Calculated properties

| formula | symmetry | method | heat of formation [eV per atom] | experiment |
|---|---|---|---|---|
| ZrCu2Zn3 | P6/mmm | r2SCAN meta-GGA | -0.24 | - |
| IrRh₂Nb₃ | #123 | r2SCAN meta-GGA | -0.50 | - |
| Fe3B7O13I | F-43c | r2SCAN+U | -2.33 | - |
| Ni₄ZrHf₂As₄ | #6 | r2SCAN meta-GGA | -0.81 | - |
| Mg2Mn3O8 | R-3m | r2SCAN+U | -2.27 | - |
| LaSr₂SbO₆ | #225 | r2SCAN meta-GGA | -2.75 | - |
| NiS | P63/m | r2SCAN meta-GGA | -0.43 | NiS (α): formation enthalpy = -82 kJ/mol |
| Sr2Pd(OH)8 | P21/c | r2SCAN meta-GGA | -1.49 | - |
| Fr2NaYbI6 | Fm-3m | r2SCAN+rVV10 | -1.58 | - |
| TcRb₂Cl₄F₂ | #12 | r2SCAN+rVV10 | -2.09 | - |
| AlLa₅Si₂ | #140 | r2SCAN meta-GGA | -0.56 | - |
| C₃H₇N₉O | #14 | r2SCAN+rVV10 | -0.07 | - |
| FeNiSr₂O₆ | #225 | r2SCAN+U | -1.99 | - |
| AmSF | #129 | r2SCAN meta-GGA | -2.90 | - |
| Sr6CuAu2 | Pnnm | r2SCAN meta-GGA | -0.37 | - |
| C10H14N8O4S2 | P21/c | r2SCAN+rVV10 | -0.21 | - |
| Pd6Pt3Cu | P21/m | r2SCAN meta-GGA | -0.04 | - |
| Cu₄AgF₇ | #44 | r2SCAN+U | -1.51 | - |
| Tl(NO3)3·3H2O | R-3 | r2SCAN+rVV10 | -0.70 | - |
| C₁₈H₁₀Ca₂CuO₁₄ | #2 | r2SCAN+rVV10 | -0.90 | - |
| Sr2AcNbO6 | P21/c | r2SCAN meta-GGA | -3.25 | - |
| HoCoB5O10 | P21/c | r2SCAN+U | -2.77 | - |
| Ir₄Rh₃Ni₄ | #71 | r2SCAN meta-GGA | 0.01 | - |
| RhSrTeO₆ | #163 | r2SCAN meta-GGA | -1.62 | - |